formula	symmetry	functional	result
monoclinic C₁₀H₁₈BrNO₄S	P2₁	r²SCAN+rVV10	first-order pressure coefficient of the electronic gap 16.5 meV/GPa; calculated bandgap volume deformation potential α_V -0.28 eV; calculated slope of the minimum direct gap vs. ln(V/V_0) -0.20 eV; hydrostatic bulk modulus 17.0 GPa
AgCrZrS4	Cm	r2SCAN	first-order pressure coefficient of the electronic gap -13.5 meV/GPa; calculated bandgap volume deformation potential α_V 0.65 eV; calculated slope of the minimum direct gap vs. ln(V/V_0) 0.38 eV; volume scaling exponent of the magnetic moment 0.17; hydrostatic bulk modulus 48.1 GPa
monoclinic PtVSe₄	Cm	r²SCAN+rVV10	first-order pressure coefficient of the electronic gap -142 meV/GPa; calculated bandgap volume deformation potential α_V 4.83 eV; calculated slope of the minimum direct gap vs. ln(V/V_0) 0.18 eV; volume scaling exponent of the magnetic moment 0.27; hydrostatic bulk modulus 33.9 GPa
cubic PtSbP	P2₁3	r2SCAN	first-order pressure coefficient of the electronic gap 29.2 meV/GPa; calculated bandgap volume deformation potential α_V -4.29 eV; calculated slope of the minimum direct gap vs. ln(V/V_0) -1.87 eV; hydrostatic bulk modulus 147 GPa
orthorhombic Na₂NiVF₇	Imma	r²SCAN+U	first-order pressure coefficient of the electronic gap -9.4 meV/GPa; calculated bandgap volume deformation potential α_V 0.61 eV; calculated slope of the minimum direct gap vs. ln(V/V_0) 0.61 eV; volume scaling exponent of the magnetic moment 0.02; hydrostatic bulk modulus 65.0 GPa
tetragonal MgCoF₄	I4₁md	r²SCAN+U	first-order pressure coefficient of the electronic gap -13.3 meV/GPa; calculated bandgap volume deformation potential α_V 1.46 eV; calculated slope of the minimum direct gap vs. ln(V/V_0) 1.32 eV; volume scaling exponent of the magnetic moment 0.02; hydrostatic bulk modulus 109 GPa
triclinic C₁₃H₁₅N₃O₂	P1̄	r²SCAN+rVV10	first-order pressure coefficient of the electronic gap -59.6 meV/GPa; calculated bandgap volume deformation potential α_V 0.79 eV; calculated slope of the minimum direct gap vs. ln(V/V_0) 0.61 eV; hydrostatic bulk modulus 13.2 GPa
rhombohedral La₂TeF₄	R3̄m	r2SCAN	first-order pressure coefficient of the electronic gap 43.7 meV/GPa; calculated bandgap volume deformation potential α_V -3.95 eV; calculated slope of the minimum direct gap vs. ln(V/V_0) -3.95 eV; hydrostatic bulk modulus 90.4 GPa
tetragonal La₂PdO₂	I4/mmm	r2SCAN	first-order pressure coefficient of the electronic gap 55.0 meV/GPa; calculated bandgap volume deformation potential α_V -3.53 eV; calculated slope of the minimum direct gap vs. ln(V/V_0) -0.99 eV; hydrostatic bulk modulus 64.2 GPa
monoclinic Ca₃Co₂Si₄O₁₄	Cm	r²SCAN+U	first-order pressure coefficient of the electronic gap 17.7 meV/GPa; calculated bandgap volume deformation potential α_V -1.34 eV; calculated slope of the minimum direct gap vs. ln(V/V_0) -1.49 eV; volume scaling exponent of the magnetic moment 0.01; hydrostatic bulk modulus 75.5 GPa
tetragonal Bi₂PdO₄	P4/ncc	r2SCAN	first-order pressure coefficient of the electronic gap -0.2 meV/GPa; calculated bandgap volume deformation potential α_V 0.01 eV; calculated slope of the minimum direct gap vs. ln(V/V_0) -0.45 eV; hydrostatic bulk modulus 55.3 GPa
tetragonal BaTiNiAs₂	I4̄m2	r2SCAN	first-order pressure coefficient of the electronic gap -12.2 meV/GPa; calculated bandgap volume deformation potential α_V 0.83 eV; calculated slope of the minimum direct gap vs. ln(V/V_0) 1.42 eV; hydrostatic bulk modulus 68.0 GPa